ordered Hf₀.₂₅Zr₀.₅Ti₀.₂₅O₂ (space group I-4) | GGA-PBE (remark: doubtful: it includes the strain energy of another functional's geometry) | energy of mixing from HfZrO4 and ZrTiO4 in the I41/a structure: 1.878 meV/atom